VPd2Au (P4/mmm); SevenNet-l3i5 (machine-learned potential); volume: 15.7 Å^3/atom